DFT results

Q: What does OFR2 give for Zr8Ga2BC [P422] (remark: doubtful: it includes the strain energy of another functional's geometry)?
A: The excess enthalpy over a mechanical mixture of P4/mcc Zr₄GaB and P4/mcc Zr₄GaC is 3.787 meV per atom.